DFT results

Q: What does DFT (r2SCAN) give for HoCoGa5 [P4/mmm]?
A: The average Ho Bader charge is 1.38 e, the average Co Bader charge is -0.57 e and the average Ga Bader charge is -0.16 e.